Computed values

When Zn3Hg3Se5Te (P3m1) is calculated with HLE16, the hole effective mass (harmonic mean over directions) is 0.282 m₀. When Sr2TeI2 (R-3m) is calculated with mBJ, the hole effective mass (harmonic mean over directions) is 0.923 m₀. We ran r2SCAN+D3(BJ) on CH2ClI (Pna21) (+1% biaxial strain in the (001) plane) and found that its hole effective mass (harmonic mean over directions) is 2.800 m₀. We ran rVV10 on C6H5BrN2 (P-1) (at 4 GPa) (remark: doubtful) and found that its hole effective mass (harmonic mean over directions) is 5.574 m₀. When Cu2CdSiSe2Te2 (C2) (-3% uniaxial strain along [001]) is calculated with r2SCAN meta-GGA, the hole effective mass (harmonic mean over directions) is 0.246 m₀, the energy difference ΔE with respect to the unstrained lattice is 3.080 meV per atom and the uniaxial tensile stress (negative in compression) is -1.247 GPa. We ran r2SCAN+D3(BJ) on C26H16Te2 (P2/c) and found that its hole effective mass (harmonic mean over directions) is 2.226 m₀. When In7P6Sb (Cm) is calculated with r2SCAN meta-GGA (remark: doubtful), the hole effective mass (harmonic mean over directions) is 0.144 m₀. When C24H15F6O8NS8 (P-1) is calculated with rVV10 (remark: doubtful), the hole effective mass (harmonic mean over directions) is 1.792 m₀.